Within GGA-PBEsol, a silver dopant on a lithium site (AgLi) in LiBa2RuO6 (Fm-3m, #225) (1 of 4 replaced) is found to have a density of states within about 0.4 eV of the Fermi energy of 0.567 states/eV per atom, a spin polarization around the Fermi energy of 13.74 %, a cell spin magnetic moment of 1.871 μ_B and a largest single-site spin moment (m_max) of 0.405 μ_B.

A tungsten dopant on a zirconium site (WZr) in Zr2Ni2Au (P4/mbm, #127) (1 of 12 replaced) was studied in WC, where its density of states within about 0.4 eV of the Fermi energy equals 0.733 states/eV per atom.

A neutral cobalt-site vacancy (VCo) (site 2 of 3) in Fe5Co3B8 (Pm, #6) (32-atom supercell) was studied in r2SCAN+rVV10, where its density of states within about 0.4 eV of the Fermi energy equals 0.500 states/eV per atom, its spin polarization around the Fermi energy equals -24.35 %, its cell spin magnetic moment equals 16.3 μ_B and its largest single-site spin moment (m_max) equals 2.073 μ_B.

MgInAl (I4mm, #107) was studied in GGA-PBEsol, where its density of states within about 0.4 eV of the Fermi energy equals 0.443 states/eV per atom.

Within MS-B86bl, Zr4RhCo (I422, #97) is found to have a density of states within about 0.4 eV of the Fermi energy of 1.165 states/eV per atom.

Pd2NiSe4 (Imma, #74) was studied in r²SCAN, where its density of states within about 0.4 eV of the Fermi energy equals 0.516 states/eV per atom.

A neutral copper-site vacancy (VCu) (site 1 of 2) in AgCu6In (P-6m2, #187) (24-atom supercell) was studied in r²SCAN, where its density of states within about 0.4 eV of the Fermi energy equals 0.275 states/eV per atom.

A neutral antimony-site vacancy (VSb) in C1b NiMnSb (24-atom supercell) was studied in r²SCAN, where its density of states within about 0.4 eV of the Fermi energy equals 0.356 states/eV per atom, its spin polarization around the Fermi energy equals 34.04 %, its cell spin magnetic moment equals 33.18 μ_B and its largest single-site spin moment (m_max) equals 4.021 μ_B.

Within OFR2, CuGaSn3O8 (Cm, #8) is found to have a density of states within about 0.4 eV of the Fermi energy of 0.377 states/eV per atom.

Within HSE, Nb7Ru (I4/mmm, #139) is found to have a density of states within about 0.4 eV of the Fermi energy of 0.730 states/eV per atom.

Fe substituting for Pd in Pt2Pd4B (Fddd) (1 in 16) was studied in r²SCAN, where its density of states within about 0.4 eV of the Fermi energy equals 0.737 states/eV per atom, its spin polarization around the Fermi energy equals -12.74 %, its cell spin magnetic moment equals 4.641 μ_B and its largest single-site spin moment (m_max) equals 3.522 μ_B.

Within r2SCAN+SOC, Pd13Te3 (Fd-3m, #227) is found to have a density of states within about 0.4 eV of the Fermi energy of 0.585 states/eV per atom.